formula	space group	functional	tuned share of exact exchange at short range [%]	spread of the Wannier function that it's tuned on [Å²]
boron subarsenide (B6As)	-	an optimally tuned hybrid (PBE-based)	23.1	1.87
tetragonal silver indium selenide	-	an optimally tuned hybrid (PBE-based)	31.0	2.54
rhombohedral yttrium oxyfluoride	-	an optimally tuned hybrid (PBE-based)	27.3	2.30
wurtz-stannite Li2CdGeS4	-	an optimally tuned hybrid (PBE-based)	33.8	1.88
Ag1 Ga1 Mo2 O8	C2/c, no. 15	an optimally tuned hybrid (PBE-based)	36.8	0.98
O9 Pb3 Ti1 Zr2	P3m1, no. 156	an optimally tuned hybrid (PBE-based)	19.7	2.42
Ba1 F4 O1 Ti1	Pbcm, no. 57	an optimally tuned hybrid (PBE-based)	23.9	1.23
α-GeSe	Pnma	an optimally tuned hybrid (PBE-based)	24.1	2.92